DFT results

PBEsol on r²SCAN geometries gives Sn solute in NiAl in No. 221 (rich limits from the elemental reference phases or the onset of spontaneous vacancy formation, neglecting secondary compound phases) (remark: the same calculation in r2SCAN missed its lab check; this route is in doubt) an equilibrium activation energy Q for diffusion via Ni vacancies in the Ni-rich limit, measured from its lowest-energy site of 6.40 eV, a Q (V_Al mechanism, equilibrium, Ni-rich, from the most stable site) of 2.59 eV, a Q (V_Ni mechanism, equilibrium, Al-rich, from the most stable site) of 3.04 eV and an equilibrium activation energy Q for diffusion via Al vacancies in the Al-rich limit, measured from its lowest-energy site of 3.71 eV.